First-principles data

r2SCAN gives tetragonal K2 O4 Rb1 Re1 (I-4) (biaxial ε∥ = -0.8%, (001) plane) a strain-induced change in total energy of 0.572 meV atom⁻¹ and a mean in-plane normal stress in the tension-positive convention of -0.601 GPa. rVV10 gives CdSn2I6 (C2/m) (+1% uniaxial strain along [100]) a strain-induced change in total energy of 0.162 meV atom⁻¹ and a uniaxial tensile stress (negative in compression) of 0.139 GPa. r²SCAN+D3(BJ) predicts that monoclinic Cl3 I1 Pt1 (C2/m) (biaxial ε∥ = -2.4%, (001) plane) has a strain-induced change in total energy of 4.923 meV atom⁻¹ and a mean in-plane normal stress in the tension-positive convention of -1.394 GPa. r2SCAN predicts that monoclinic As2 Na1 O7 Y1 (C2) (uniaxial strain ε = -2% along [100]) has a strain-induced change in total energy of 1.670 meV atom⁻¹ and a uniaxial tensile stress (negative in compression) of -1.864 GPa. PBEsol predicts that trigonal C3 Hf1 Zr2 (P3m1) (biaxial ε∥ = +1.6%, (0001) plane) has a strain-induced change in total energy of 5.210 meV atom⁻¹ and a mean in-plane normal stress in the tension-positive convention of 3.242 GPa. PBEsol gives 2H-copper aluminum dioxide (biaxial ε∥ = -1%, (11-20) plane) a strain-induced change in total energy of 3.472 meV atom⁻¹ and a mean in-plane normal stress in the tension-positive convention of -5.031 GPa. LDA gives Pb2Ge2STe3 (R3m) (+2.4% biaxial strain in the (0001) plane) a strain-induced change in total energy of 7.830 meV atom⁻¹ and a mean in-plane normal stress in the tension-positive convention of 1.879 GPa. LDA predicts that tetragonal Si2 Sn1 (I-4m2) (biaxial ε∥ = +2%, (001) plane) has a strain-induced change in total energy of 7.146 meV atom⁻¹ and a mean in-plane normal stress in the tension-positive convention of 2.303 GPa. PBEsol+D3 predicts that cubic cesium cadmium trichloride (Pm-3m) (biaxial ε∥ = +1.5%, (001) plane) has a strain-induced change in total energy of 2.396 meV atom⁻¹ and a mean in-plane normal stress in the tension-positive convention of 1.068 GPa. r2SCAN predicts that tetragonal Al1 In1 N2 (P-4m2) (uniaxial strain ε = +1% along [100]) has a strain-induced change in total energy of 0.931 meV atom⁻¹ and a uniaxial tensile stress (negative in compression) of 2.300 GPa. WC gives TiSiC2 (R3m) (-1% uniaxial strain along [0001]) a strain-induced change in total energy of 1.205 meV atom⁻¹ and a uniaxial tensile stress (negative in compression) of -3.285 GPa. PBEsol predicts that InGa3As2Sb2 (R3m) (+1.5% biaxial strain in the (11-20) plane) has a strain-induced change in total energy of 4.277 meV atom⁻¹ and a mean in-plane normal stress in the tension-positive convention of 1.666 GPa. PBEsol predicts that Ga2AlBP4 (Amm2) (-4.5% uniaxial strain along [010]) has a strain-induced change in total energy of 19.99 meV atom⁻¹ and a uniaxial tensile stress (negative in compression) of -8.045 GPa. MACE-MPA-0 (machine-learned potential) predicts that monoclinic Br4 K2 Rb1 Tl1 (P2/m) (biaxial ε∥ = +3.6%, (001) plane) has a strain-induced change in total energy of 4.213 meV atom⁻¹ and a mean in-plane normal stress in the tension-positive convention of 0.510 GPa. r2SCAN gives cassiterite (tin(IV) oxide) (biaxial ε∥ = +1.2%, (110) plane) a strain-induced change in total energy of 5.751 meV atom⁻¹ and a mean in-plane normal stress in the tension-positive convention of 6.190 GPa. rVV10 predicts that trigonal Hf2 S1 Se5 Sn1 (P3m1) (uniaxial strain ε = +1.6% along [11-20]) has a strain-induced change in total energy of 2.023 meV atom⁻¹ and a uniaxial tensile stress (negative in compression) of 1.553 GPa. r²SCAN+SOC gives BaPdCuGa (R3m) (-1.5% biaxial strain in the (0001) plane) (remark: doubtful) a strain-induced change in total energy of 5.325 meV atom⁻¹. PBEsol predicts that tetragonal Bi1 Li1 O1 Se1 (P4/nmm) (biaxial ε∥ = -0.75%, (001) plane) has a strain-induced change in total energy of 0.944 meV atom⁻¹ and a mean in-plane normal stress in the tension-positive convention of -1.163 GPa. r2SCAN predicts that trigonal Ge1 Si2 (P-3m1) (biaxial ε∥ = +0.5%, (0001) plane) has a strain-induced change in total energy of 0.646 meV atom⁻¹ and a mean in-plane normal stress in the tension-positive convention of 1.081 GPa. r2SCAN gives hexagonal WSi2 (P6222) (+2% biaxial strain in the (10-10) plane) a strain-induced change in total energy of 17.45 meV atom⁻¹ and a mean in-plane normal stress in the tension-positive convention of 10.12 GPa. PBEsol predicts that monoclinic Br1 Ca4 Cl1 H6 (C2/m) (biaxial ε∥ = +1.5%, (010) plane) has a strain-induced change in total energy of 1.722 meV atom⁻¹ and a mean in-plane normal stress in the tension-positive convention of 1.270 GPa. LDA gives hexagonal La1 Pt1 Sn1 (P-6m2) (biaxial ε∥ = -3.6%, (11-20) plane) (remark: doubtful) a strain-induced change in total energy of 23.20 meV atom⁻¹. SCAN gives zinc-blende indium monoantimonide (F-43m) (uniaxial strain ε = +1.2% along [110]) a strain-induced change in total energy of 0.759 meV atom⁻¹ and a uniaxial tensile stress (negative in compression) of 0.746 GPa. MACE-MPA-0 (machine-learned potential) gives monoclinic Cr1 Cu1 Te4 (P2/m) (biaxial ε∥ = +1.5%, (100) plane) a strain-induced change in total energy of 2.297 meV atom⁻¹ and a mean in-plane normal stress in the tension-positive convention of 0.909 GPa.